Simulation summary

Ru₂Ni₃Pt₅Pd₂ in Imm2 was studied in HSE12, where its spin polarization near EF equals -29.41 % and its maximum local spin moment equals 2.212 Bohr magnetons.

Within HSE, the (100) surface of FePt2Ni in I-4m2 (5.6 Å film) (remark: doubtful) is found to have a spin polarization near EF of -7.41 %.

Within r²SCAN, the (001) surface of Pt2NiCu3 in I41/amd (5.5 Å film) is found to have a spin polarization near EF of -53.63 % and a maximum local spin moment of 0.892 Bohr magnetons.

Within r²SCAN, Sc₃Co₂Pd(110) in P4/mmm (thickness t = 6.7 Å) is found to have a spin polarization near EF of -5.47 % and a maximum local spin moment of 1.455 Bohr magnetons.

Within r²SCAN, BiNiF₆ in R-3 (remark: doubtful) is found to have a spin polarization near EF of -26.33 %.

Within GGA-PBEsol, Pb substituting for Sn in UNi4Sn in F-43m (1 in 4) is found to have a spin polarization near EF of 45.28 % and a maximum local spin moment of 1.035 Bohr magnetons.

NiCu(001) in C2/m (thickness t = 17.0 Å) was studied in r²SCAN (remark: doubtful), where its spin polarization near EF equals -62.13 %.

Sr2CoO2Cl2 in I4/mmm was studied in r²SCAN, where its spin polarization near EF equals -41.62 % and its maximum local spin moment equals 2.419 Bohr magnetons.

ZrFeH in Pmma was studied in HSE, where its spin polarization near EF equals 16.35 % and its maximum local spin moment equals 2.483 Bohr magnetons.

Ti₂V₂C₃(001) in C2/m (thickness t = 14.8 Å) was studied in HSE, where its spin polarization near EF equals 45.01 % and its maximum local spin moment equals 1.167 Bohr magnetons.

Sc₄FeCo₃(100) in I4/mmm (thickness t = 8.7 Å) was studied in HSE (remark: doubtful), where its spin polarization near EF equals 22.79 %.

The (110) surface of MnCu2Al Heusler alloy in Fm-3m (8.3 Å film) was studied in TM (remark: doubtful), where its spin polarization near EF equals -18.85 %.

Hf₂WTiO₈(100) in Imm2 (thickness t = 10.0 Å) was studied in r²SCAN (remark: doubtful), where its spin polarization near EF equals 100 % and its maximum local spin moment equals 0.886 Bohr magnetons.

Co₂NiCu(11-20) in P3m1 (thickness t = 3.7 Å) was studied in HSE (remark: doubtful), where its spin polarization near EF equals 5.02 %.

A neutral Va(Ni) center (site 3 of 5) in VNi₁₄Ge in P4/mmm (calculated in a cell of 32 atoms) was studied in r²SCAN (remark: doubtful), where its spin polarization near EF equals -60.63 %, its net spin magnetisation per cell equals 12.21 Bohr magnetons and its maximum local spin moment equals 0.967 Bohr magnetons.

V₅Pd₇(100) in C2/m (thickness t = 4.1 Å) was studied in r²SCAN, where its spin polarization near EF equals 31.00 % and its maximum local spin moment equals 2.342 Bohr magnetons.

Within r²SCAN, a (0001) surface slab of Co₂Se₃ (thickness ≈ 10 Å, Mn substituted for the outermost Co) is found to have a spin polarization near EF of 66.78 %.

Within LDA, orthorhombic MnNiGe(010) in Pnma (thickness t = 7.3 Å) is found to have a spin polarization near EF of -18.30 % and a maximum local spin moment of 4.148 Bohr magnetons.

Within r2SCAN+rVV10, the (110) surface of IrCo2Ni2Al5 in P4mm (4.1 Å film) is found to have a spin polarization near EF of 0.42 % and a maximum local spin moment of 1.666 Bohr magnetons.

Within r²SCAN, an Al(Ga) center in VNiGa in P-6m2 (substituted fraction x = 1/12) (remark: doubtful) is found to have a spin polarization near EF of 20.54 % and a maximum local spin moment of 1.695 Bohr magnetons.

A Cu(Pd) center in ScPdNi₂ in P4/mmm (substituted fraction x = 1/8) was studied in GGA-PBEsol (remark: doubtful: the average over energy may be far from the value at the Fermi level itself, and can even change the other way), where its spin polarization near EF equals -17.22 %.

Within GGA-PBEsol, TiFe₂Al in P4/mmm (remark: doubtful: the average over energy may be far from the value at the Fermi level itself, and can even change the other way) is found to have a spin polarization near EF of -39.00 %.

Within GGA-PBEsol, Au substituting for Cu in CeCu2In in Fm-3m (1 in 16) (remark: doubtful) is found to have a spin polarization near EF of 16.82 %, a net spin magnetisation per cell of 1.478 Bohr magnetons and a maximum local spin moment of 0.188 Bohr magnetons.

Within r²SCAN, Mn2VCr3W2O16 in Imm2 (remark: not the ground state) is found to have a spin polarization near EF of 97.55 %, a maximum local spin moment of 3.748 Bohr magnetons and a mixing energy relative to MnCr₂WO₈ and MnV₂WO₈ in the Cmmm structure of -9.943 meV per atom.